Crystal	Symmetry	System	Theory	Remark	Result
Sc-Hf-Pt compound ScHf2Pt2	P4/mbm, #127	neutral vacant Sc site, 30-atom cell	hybrid DFT (HSE06)	-	near-Fermi-level density of states (DOS, window half-width ≈ 0.4 eV) 0.596 states/eV per atom
NbCrGaC	P63mc	Si substituting for C, 1 in 8	rev-vdW-DF2	-	near-Fermi-level density of states (DOS, window half-width ≈ 0.4 eV) 0.660 states/eV per atom
Ti-Ni compound Ti2Ni	Fd-3m, #227	La substitutional on Ti (14-fold site), 1 in 16	N12	-	near-Fermi-level density of states (DOS, window half-width ≈ 0.4 eV) 1.581 states/eV per atom
MgPd4Zn2Ga	P4/mmm	neutral Pd vacancy, 32-atom cell	DFT (PBEsol)	-	near-Fermi-level density of states (DOS, window half-width ≈ 0.4 eV) 0.319 states/eV per atom
Pt-Ag compound PtAg3	Pm-3m, #221	Zn substitutional on Ag, 1 in 24	vdW-DF-cx	-	near-Fermi-level density of states (DOS, window half-width ≈ 0.4 eV) 0.293 states/eV per atom
La4Sb3Bi	I4/mmm, #139	-	WC	-	near-Fermi-level density of states (DOS, window half-width ≈ 0.4 eV) 0.208 states/eV per atom
MgCu6O8	Fm-3m	-	mBEEF	-	near-Fermi-level density of states (DOS, window half-width ≈ 0.4 eV) 0.443 states/eV per atom
Ru-Ni compound Ru3Ni	P-6m2, #187	Au substitutional on Ni, 1 in 9	hybrid DFT (HSE06)	-	near-Fermi-level density of states (DOS, window half-width ≈ 0.4 eV) 0.663 states/eV per atom
hafnium niobium carbide (Hf2NbC3)	P-3m1, #164	Ti substitutional on Nb, 1 in 4	hybrid DFT (HSE06)	-	near-Fermi-level density of states (DOS, window half-width ≈ 0.4 eV) 0.178 states/eV per atom
zirconium platinum silicide (Zr4PtSi)	P4/mcc, #124	-	HSE12	-	near-Fermi-level density of states (DOS, window half-width ≈ 0.4 eV) 0.656 states/eV per atom
Pd12TeSeS2	Imm2, #44	-	DFT (r2SCAN)	doubtful: it relaxed to a cell whose proportions differ from the given one's by over 8%	near-Fermi-level density of states (DOS, window half-width ≈ 0.4 eV) 0.504 states/eV per atom; Voigt–Reuss–Hill shear modulus 12.76 GPa; E_Hill 36.85 GPa; largest normal-mode wavenumber at the simulation cell's Brillouin-zone center 356.0 cm-1; ΔE_mix vs. Amm2 Pd6SeS and Amm2 Pd6TeS 0.455 meV/atom; νH 0.444
niobium palladium silicide (NbPdSi)	Pnma, #62	Li substitutional on Si, 12.5% Li	DFT (PBEsol)	-	near-Fermi-level density of states (DOS, window half-width ≈ 0.4 eV) 0.541 states/eV per atom